| crystal | space group | method | remark | highest zone-center phonon frequency [cm⁻¹] |
|---|---|---|---|---|
| Ta3NbRe2 | P4/mmm | HSE06 hybrid DFT | without LO-TO splitting | 245 |